First-principles data

Within PBEsol+DMFT, BaMoSe3 (P63/mmc) (at 4 GPa) is found to have a calculated band gap of 0.00 eV.

Within HSE06 hybrid DFT, Na3N (sodium nitride) (#221) is found to have a calculated band gap of 0.00 eV.

C6H12N3OP (#160) (at 4 GPa) was studied in HSE12s, where its calculated band gap equals 5.65 eV.

Within HISS, InFeGaF6 (indium iron gallium fluoride) (#5) (spins up-down-up-down) is found to have a calculated band gap of 4.84 eV.

Ba2ZnBi2 (Ibam) was studied in HSE06 hybrid DFT, where its calculated band gap equals 0.58 eV.

Y2Ni3ZnGe4 (P-4m2) was studied in r2SCAN meta-GGA, where its calculated band gap equals 0.00 eV.

Within vdW-DF3-opt1, ε-TiO is found to have a calculated band gap of 0.00 eV.

Within r²SCAN+rVV10, ordered Al0.25Ga0.75SnS (#6) is found to have a calculated band gap of 0.00 eV.

Within HSE06 hybrid DFT, LaCoH5 (lanthanum cobalt hydride) (#71) (at 8 GPa) is found to have a calculated band gap of 0.00 eV.

SnPdTe3Se (P3m1) (-0.75% biaxial strain in the (0001) plane) was studied in DFT (PBEsol), where its calculated band gap equals 0.00 eV.

intermetallic FeSnPb (#46) (spins alternating (100) planes) was studied in HISS, where its calculated band gap equals 0.00 eV.

Within HSEsol+SOC, In3Ag2Co2Sb3 (indium silver cobalt antimonide) (#156) (-3.6% uniaxial strain along [1-100]) is found to have a calculated band gap of 0.00 eV.

Within DFT (PBEsol), WC-type MoN is found to have a calculated band gap of 0.00 eV. In experiments on MoN (phase not stated), the band gap is 0 eV (a metal, no gap).

Within HSE06 hybrid DFT, Ta5WMn4 (P4/mmm) is found to have a calculated band gap of 0.00 eV.

Within HSE06 hybrid DFT, ordered CdGeAs1.5P0.5 (#5) is found to have a calculated band gap of 0.76 eV.

Within DFT-LDA, RuIr3 (Pm-3m) (on the lattice of ZrIr3) is found to have a calculated band gap of 0.00 eV.

ordered In0.5Ga0.5P (#156) (+1.5% biaxial strain in the (0001) plane, other dimensions held) was studied in vdW-DF-cx, where its calculated band gap equals 0.51 eV. Experimentally, unstrained In0.5Ga0.5P (phase not stated) has a band gap of 1.8 eV.

Within HSE06 hybrid DFT, Pb3GeS3Se (#160) (on the lattice of Pb3SnS3Se) is found to have a calculated band gap of 1.04 eV.

Within r²SCAN50, InSeCl (#59) (on the lattice of ScSeCl) is found to have a calculated band gap of 4.00 eV.

Within DFT (PBEsol), intermetallic Ag6Cu (#148) is found to have a calculated band gap of 0.00 eV.

Within sX-LDA, AlPO4 (#63) is found to have a calculated band gap of 7.07 eV. As measured, AlPO4 (phase not stated) has an optical gap of 8.1 eV.

NaGaCl3Br (#8) (-2.4% uniaxial strain along [010]) was studied in r²SCAN-L, where its calculated band gap equals 4.22 eV.

SnZr2Se3Te2S (#8) was studied in DFT-LDA, where its calculated band gap equals 0.00 eV.

CdSnSTe (#119) was studied in HSE03, where its calculated band gap equals 0.00 eV.

Fe3B (iron boride) (#121) (+3% biaxial strain in the (001) plane) was studied in HSE06 hybrid DFT, where its calculated band gap equals 0.00 eV.

Within HSE06 hybrid DFT, ordered Ba0.25Sr0.75O2 (#69) is found to have a calculated band gap of 4.19 eV.

ordered W0.5Mo0.5VSe4 (#8) was studied in r²SCAN+D3(BJ), where its calculated band gap equals 0.00 eV.

MgLa2SiO6 (#148) was studied in RS-DDH, where its calculated band gap equals 6.03 eV.

intermetallic CoAu2In2 (#156) was studied in HSE06 hybrid DFT, where its calculated band gap equals 0.00 eV.

Sn3PbO8 (tin lead oxide) (#71) was studied in r²SCAN+rVV10, where its calculated band gap equals 0.71 eV.

intermetallic Ag3CuAl4 (#47) was studied in AM05, where its calculated band gap equals 0.00 eV.

Within SG4, ScAuTe2 (scandium gold telluride) (#166) (on the lattice of ScInTe2) is found to have a calculated band gap of 0.00 eV.